MgZn2(AsO4)2 (space group P21/c) | Boltzmann equation in r2SCAN | wave-like tunneling fraction of the lattice thermal conductivity at 300 K from the Boltzmann transport equation with r2SCAN: 18.51 % | ratio of κL in the most conductive direction to that in the least conductive at 300 K (Boltzmann transport, r²SCAN): 1.53 | lowest directional κL at 300 K (r2SCAN, phonon BTE): 1.75 W/m-K | mean relative phonon linewidth at 300 K (BTE, r2SCAN): 3.34 % | avg. lattice thermal conductivity (LTC) at 300 K with the r2SCAN meta-GGA: 2.14 W/m-K
stannite Cu2ZnSiTe4 (space group I-42m) | Boltzmann equation in r2SCAN | wave-like tunneling fraction of the lattice thermal conductivity at 300 K from the Boltzmann transport equation with r2SCAN: 1.37 % | ratio of κL in the most conductive direction to that in the least conductive at 300 K (Boltzmann transport, r²SCAN): 1.27 | smallest principal value of the lattice thermal conductivity tensor at 300 K calculated with the r²SCAN functional: 7.30 W/m-K | mean relative phonon linewidth at 300 K (BTE, r2SCAN): 1.03 % | mean κ_lat at T = 300 K obtained by solving the phonon Boltzmann equation with r2SCAN force constants: 8.63 W/m-K
Al4C2SeS (space group I-4) | Boltzmann equation in r2SCAN | wave-like tunneling fraction of the lattice thermal conductivity at 300 K from the Boltzmann transport equation with r2SCAN: 0.29 % | r2SCAN anisotropy ratio (max/min) of the lattice thermal conductivity κL at 300 K: 1.07 | smallest principal value of the lattice thermal conductivity tensor at 300 K calculated with the r²SCAN functional: 32.61 W/m-K | mean fractional phonon linewidth ⟨Γ/ω⟩ at T = 300 K from r²SCAN: 0.4 % | mean κ_lat at T = 300 K obtained by solving the phonon Boltzmann equation with r2SCAN force constants: 33.40 W/m-K
CaAsP2 (space group P-1) | Boltzmann equation in r2SCAN | wave-like tunneling fraction of the lattice thermal conductivity at 300 K from the Boltzmann transport equation with r2SCAN: 2.37 % | ratio of κL in the most conductive direction to that in the least conductive at 300 K (Boltzmann transport, r²SCAN): 1.81 | lowest directional κL at 300 K (r2SCAN, phonon BTE): 2.81 W/m-K | mean relative phonon linewidth at 300 K (BTE, r2SCAN): 1.35 % | avg. lattice thermal conductivity (LTC) at 300 K with the r2SCAN meta-GGA: 4.1 W/m-K
BGO (Bi4Ge3O12) (space group I-43d) | Boltzmann equation in r2SCAN | wave-like tunneling fraction of the lattice thermal conductivity at 300 K from the Boltzmann transport equation with r2SCAN: 22.00 % | ratio of κL in the most conductive direction to that in the least conductive at 300 K (Boltzmann transport, r²SCAN): 1.00 | lowest directional κL at 300 K (r2SCAN, phonon BTE): 1.93 W/m-K | mean relative phonon linewidth at 300 K (BTE, r2SCAN): 2.85 % | avg. lattice thermal conductivity (LTC) at 300 K with the r2SCAN meta-GGA: 1.93 W/m-K [experiment: thermal conductivity 2.59 W/(m K) (eulytine, single crystal, 300 K)]
Cd2Ge2Sb3P (space group C2) | Boltzmann equation in r2SCAN+rVV10 | wave-like tunneling fraction of the lattice thermal conductivity at 300 K from the Boltzmann transport equation with r2SCAN: 1.30 % | ratio of κL in the most conductive direction to that in the least conductive at 300 K (Boltzmann transport, r²SCAN): 1.14 | lowest directional κL at 300 K (r2SCAN, phonon BTE): 3.88 W/m-K | mean relative phonon linewidth at 300 K (BTE, r2SCAN): 1.34 % | direction-averaged lattice thermal conductivity κL at 300 K from dispersion-corrected r2SCAN: 4.16 W/m-K
Ca3Sn2O7 (space group Cmc21) | Boltzmann equation in r2SCAN | wave-like tunneling fraction of the lattice thermal conductivity at 300 K from the Boltzmann transport equation with r2SCAN: 13.46 % | ratio of κL in the most conductive direction to that in the least conductive at 300 K (Boltzmann transport, r²SCAN): 1.29 | smallest principal value of the lattice thermal conductivity tensor at 300 K calculated with the r²SCAN functional: 4.12 W/m-K | mean relative phonon linewidth at 300 K (BTE, r2SCAN): 1.99 % | mean κ_lat at T = 300 K obtained by solving the phonon Boltzmann equation with r2SCAN force constants: 4.76 W/m-K
SrLaNiRuO6 (space group Pc) | Boltzmann equation in r2SCAN | wave-like tunneling fraction of the lattice thermal conductivity at 300 K from the Boltzmann transport equation with r2SCAN: 10.00 % | mean relative phonon linewidth at 300 K (BTE, r2SCAN): 2.50 %
Ag2BeSiTe4 (space group I-4) | Boltzmann equation in r2SCAN | wave-like tunneling fraction of the lattice thermal conductivity at 300 K from the Boltzmann transport equation with r2SCAN: 5.81 % | ratio of κL in the most conductive direction to that in the least conductive at 300 K (Boltzmann transport, r²SCAN): 1.17 | lowest directional κL at 300 K (r2SCAN, phonon BTE): 1.42 W/m-K | mean relative phonon linewidth at 300 K (BTE, r2SCAN): 2.76 % | mean κ_lat at T = 300 K obtained by solving the phonon Boltzmann equation with r2SCAN force constants: 1.58 W/m-K
zinc-blende beryllium polonide | Boltzmann equation in r2SCAN | wave-like tunneling fraction of the lattice thermal conductivity at 300 K from the Boltzmann transport equation with r2SCAN: 0.26 % | ratio of κL in the most conductive direction to that in the least conductive at 300 K (Boltzmann transport, r²SCAN): 1.00 | lowest directional κL at 300 K (r2SCAN, phonon BTE): 48.78 W/m-K | mean relative phonon linewidth at 300 K (BTE, r2SCAN): 0.62 % | avg. lattice thermal conductivity (LTC) at 300 K with the r2SCAN meta-GGA: 48.8 W/m-K
La2AlTe (space group Cmcm) | Boltzmann equation in r2SCAN | wave-like tunneling fraction of the lattice thermal conductivity at 300 K from the Boltzmann transport equation with r2SCAN: 1.40 % | mean fractional phonon linewidth ⟨Γ/ω⟩ at T = 300 K from r²SCAN: 1.0 %
ScIn3S6 (space group R3) | Boltzmann equation in r2SCAN | wave-like tunneling fraction of the lattice thermal conductivity at 300 K from the Boltzmann transport equation with r2SCAN: 8.81 % | ratio of κL in the most conductive direction to that in the least conductive at 300 K (Boltzmann transport, r²SCAN): 1.19 | smallest principal value of the lattice thermal conductivity tensor at 300 K calculated with the r²SCAN functional: 2.61 W/m-K | mean relative phonon linewidth at 300 K (BTE, r2SCAN): 3.02 % | mean κ_lat at T = 300 K obtained by solving the phonon Boltzmann equation with r2SCAN force constants: 2.77 W/m-K
Yb2ZnSe4 (space group Fd-3m) | Boltzmann equation in r2SCAN | wave-like tunneling fraction of the lattice thermal conductivity at 300 K from the Boltzmann transport equation with r2SCAN: 2.79 % | mean relative phonon linewidth at 300 K (BTE, r2SCAN): 1.44 %
LuBiO2 (space group R-3m) | Boltzmann equation in r2SCAN | wave-like tunneling fraction of the lattice thermal conductivity at 300 K from the Boltzmann transport equation with r2SCAN: 2.26 % | mean relative phonon linewidth at 300 K (BTE, r2SCAN): 2.32 %
Al2Sn2S5 (space group Pna21) | Boltzmann equation in r2SCAN | wave-like tunneling fraction of the lattice thermal conductivity at 300 K from the Boltzmann transport equation with r2SCAN: 15.91 % | r2SCAN anisotropy ratio (max/min) of the lattice thermal conductivity κL at 300 K: 1.28 | smallest principal value of the lattice thermal conductivity tensor at 300 K calculated with the r²SCAN functional: 1.33 W/m-K | mean fractional phonon linewidth ⟨Γ/ω⟩ at T = 300 K from r²SCAN: 2.6 % | mean κ_lat at T = 300 K obtained by solving the phonon Boltzmann equation with r2SCAN force constants: 1.48 W/m-K
ε-indium monoselenide | Boltzmann equation in r2SCAN+rVV10 | wave-like tunneling fraction of the lattice thermal conductivity at 300 K from the Boltzmann transport equation with r2SCAN: 0.50 % | ratio of κL in the most conductive direction to that in the least conductive at 300 K (Boltzmann transport, r²SCAN): 7.82 | lowest directional κL at 300 K (r2SCAN, phonon BTE): 1.47 W/m-K | mean relative phonon linewidth at 300 K (BTE, r2SCAN): 0.90 % | mean κ_lat at T = 300 K obtained by solving the phonon Boltzmann equation with r2SCAN force constants: 8.14 W/m-K [experiment: InSe (γ, R3m): thermal conductivity 10.42 W/(m K) (in the basal plane)]
AgZnInTe3 (space group Cm) | Boltzmann equation in r2SCAN | wave-like tunneling fraction of the lattice thermal conductivity at 300 K from the Boltzmann transport equation with r2SCAN: 2.40 % | r2SCAN anisotropy ratio (max/min) of the lattice thermal conductivity κL at 300 K: 1.24 | smallest principal value of the lattice thermal conductivity tensor at 300 K calculated with the r²SCAN functional: 2.31 W/m-K | mean fractional phonon linewidth ⟨Γ/ω⟩ at T = 300 K from r²SCAN: 2.7 % | mean κ_lat at T = 300 K obtained by solving the phonon Boltzmann equation with r2SCAN force constants: 2.57 W/m-K
α-sodium trioxovanadate(V) | Boltzmann equation in r2SCAN | wave-like tunneling fraction of the lattice thermal conductivity at 300 K from the Boltzmann transport equation with r2SCAN: 33.05 % | ratio of κL in the most conductive direction to that in the least conductive at 300 K (Boltzmann transport, r²SCAN): 2.71 | lowest directional κL at 300 K (r2SCAN, phonon BTE): 0.98 W/m-K | mean relative phonon linewidth at 300 K (BTE, r2SCAN): 7.73 % | avg. lattice thermal conductivity (LTC) at 300 K with the r2SCAN meta-GGA: 1.55 W/m-K
CdBe4Te5 (space group I-4m2) | Boltzmann equation in r2SCAN+rVV10 | wave-like tunneling fraction of the lattice thermal conductivity at 300 K from the Boltzmann transport equation with r2SCAN: 0.76 % | ratio of κL in the most conductive direction to that in the least conductive at 300 K (Boltzmann transport, r²SCAN): 2.66 | lowest directional κL at 300 K (r2SCAN, phonon BTE): 5.11 W/m-K | mean relative phonon linewidth at 300 K (BTE, r2SCAN): 0.65 % | mean κ_lat at T = 300 K obtained by solving the phonon Boltzmann equation with r2SCAN force constants: 10.78 W/m-K
calcium ferrite-type magnesium aluminum oxide | Boltzmann equation in r2SCAN | wave-like tunneling fraction of the lattice thermal conductivity at 300 K from the Boltzmann transport equation with r2SCAN: 10.93 % | ratio of κL in the most conductive direction to that in the least conductive at 300 K (Boltzmann transport, r²SCAN): 2.72 | lowest directional κL at 300 K (r2SCAN, phonon BTE): 6.00 W/m-K | mean relative phonon linewidth at 300 K (BTE, r2SCAN): 1.82 % | avg. lattice thermal conductivity (LTC) at 300 K with the r2SCAN meta-GGA: 9.6 W/m-K [experiment: MgAl2O4 (spinel, Fd-3m): thermal conductivity 15.1 W/(m K) (ceramic)]
CuBS2 (space group I-42d) | Boltzmann equation in r2SCAN | wave-like tunneling fraction of the lattice thermal conductivity at 300 K from the Boltzmann transport equation with r2SCAN: 1.93 % | ratio of κL in the most conductive direction to that in the least conductive at 300 K (Boltzmann transport, r²SCAN): 1.16 | smallest principal value of the lattice thermal conductivity tensor at 300 K calculated with the r²SCAN functional: 11.0 W/m-K | mean relative phonon linewidth at 300 K (BTE, r2SCAN): 1.60 % | mean κ_lat at T = 300 K obtained by solving the phonon Boltzmann equation with r2SCAN force constants: 11.60 W/m-K
ZnInAsTe (space group R3m) | Boltzmann equation in r2SCAN+rVV10 | wave-like tunneling fraction of the lattice thermal conductivity at 300 K from the Boltzmann transport equation with r2SCAN: 0.59 % | ratio of κL in the most conductive direction to that in the least conductive at 300 K (Boltzmann transport, r²SCAN): 1.25 | lowest directional κL at 300 K (r2SCAN, phonon BTE): 10.54 W/m-K | mean relative phonon linewidth at 300 K (BTE, r2SCAN): 1.57 % | mean κ_lat at T = 300 K obtained by solving the phonon Boltzmann equation with r2SCAN force constants: 12.31 W/m-K | r²SCAN+rVV10 κl,avg at T = 300 K and grain size d = 20 nm: 2.53 W/m-K
rock-salt strontium polonide | Boltzmann equation in r2SCAN | wave-like tunneling fraction of the lattice thermal conductivity at 300 K from the Boltzmann transport equation with r2SCAN: 0.58 % | ratio of κL in the most conductive direction to that in the least conductive at 300 K (Boltzmann transport, r²SCAN): 1.00 | lowest directional κL at 300 K (r2SCAN, phonon BTE): 6.28 W/m-K | mean relative phonon linewidth at 300 K (BTE, r2SCAN): 1.25 % | mean κ_lat at T = 300 K obtained by solving the phonon Boltzmann equation with r2SCAN force constants: 6.28 W/m-K
Zn2Sn2SbP3 (space group C2) | Boltzmann equation in r2SCAN+rVV10 | wave-like tunneling fraction of the lattice thermal conductivity at 300 K from the Boltzmann transport equation with r2SCAN: 0.32 % | lattice thermal conductivity anisotropy κ_max/κ_min at 300 K (dispersion-corrected r2SCAN): 1.15 | lattice thermal conductivity along the least conductive direction at 300 K (dispersion-corrected r2SCAN): 17.34 W/m-K | mean relative phonon linewidth at 300 K (dispersion-corrected r2SCAN): 0.5 % | mean κ_lat at T = 300 K obtained by solving the phonon Boltzmann equation with r2SCAN force constants: 18.29 W/m-K